Calculated properties

formula, space group, theory, remark, result
Fe8Sr8O23, I4/mmm, r2SCAN+U, the magnetic order is undecided, maximum local magnetic moment 3.71 Bohr magnetons; volume magnetization μ_0M 0.66 T; spin polarization ratio at the Fermi energy (absolute value) 100 %
BiTi5, Cmmm, r2SCAN+rVV10, -, maximum local magnetic moment 1.20 Bohr magnetons; volume magnetization μ_0M 0.00 T; spin polarization ratio at the Fermi energy (absolute value) 0.00 %; FM stabilisation energy against the most favourable competing order -45 meV per magnetic atom
Y3C, C2/m, r2SCAN+D4, -, maximum local magnetic moment 0.11 Bohr magnetons; volume magnetization μ_0M 0.12 T; spin polarization ratio at the Fermi energy (absolute value) 56 %
Sr4MnSn5O16, C2/m, r2SCANh, the magnetic order is undecided, maximum local magnetic moment 2.61 Bohr magnetons; volume magnetization μ_0M 0.09 T; FM stabilisation energy against the most favourable competing order 0.0 meV per magnetic atom